First-principles data

C<sub>2</sub>H<sub>8</sub>ONI (space group P-1, No. 2)
functional: r2SCAN+rVV10 shifted to the HSE06 gap
refractive index at long wavelengths: 1.73
electronic permittivity: 2.99
refractive index at 589 nm: 1.76
birefringence at long wavelengths: 0.052
birefringence at 589 nm: 0.057
Abbe number: 34

SbNS (space group P2<sub>1</sub>/c, No. 14)
functional: r2SCAN+rVV10 shifted to the HSE06 gap
refractive index at long wavelengths: 2.33
electronic permittivity: 5.41
refractive index at 589 nm: 2.59
birefringence at long wavelengths: 0.360
birefringence at 589 nm: 0.595
onset of direct absorption at 1 per μm: 2.35 eV

K<sub>2</sub>PtO<sub>2</sub> (space group Immm, No. 71)
functional: r2SCAN shifted to the HSE06 gap
refractive index at 589 nm (along a): 2.17
refractive index at 589 nm (along b): 1.99
refractive index at 589 nm (along c): 1.93

CsAlTiO<sub>4</sub> (space group Imm2, No. 44)
functional: r2SCAN
energy above hull: 13 meV/atom
cohesive energy: 5.96 eV/atom
density: 3.50 g/cm³

yttrium molybdate (space group Pba2, No. 32)
functional: r2SCAN
bulk modulus: 47 GPa

LaMnNi<sub>2</sub> (space group R-3m, No. 166)
functional: r2SCAN
states at the Fermi level per eV per atom of its element (La 5d): 0.62
states at the Fermi level per eV per atom of its element (La 4f): 0.053
states at the Fermi level per eV per atom of its element (Mn 3d): 0.37
states at the Fermi level per eV per atom of its element (Ni 3d): 0.34

Ca2MgCr2O8·2H2O (space group P-1)
functional: r2SCAN+U
magnetic moment: 0.1 μB per atom

Ca4ZnGa2 (space group R-3m)
functional: r2SCAN
reflectance (450 nm): 53 %
reflectance (550 nm): 50 %
reflectance (633 nm): 47 %
reflectance (650 nm): 50 %

Rb<sub>2</sub>Cu<sub>3</sub>PaCl<sub>12</sub> (space group C2/m, No. 12)
functional: r2SCAN+U+rVV10
magnetic moment: 0.0 μB per atom

Sr<sub>2</sub>IrPd<sub>3</sub>Ge<sub>4</sub> (space group P-4m2, No. 115)
functional: r2SCAN
plasma frequency: 4.59 eV
rms Fermi velocity: 5.89 ×10⁵ m/s
resistivity times mean free path: 14.3 ×10⁻¹⁶ Ω m²
lowest plasma frequency: 2.31 eV
highest plasma frequency: 5.38 eV
resistivity times mean free path along best axis: 10.3 ×10⁻¹⁶ Ω m²

La<sub>6</sub>RhZn<sub>5</sub> (space group Immm, No. 71)
functional: r2SCAN
mean Bader charge (La): 1.18 e
mean Bader charge (Rh): -1.81 e
mean Bader charge (Zn): -1.05 e

NbAu4 (space group I4/mmm)
functional: r2SCAN
formation energy: -0.1 eV per atom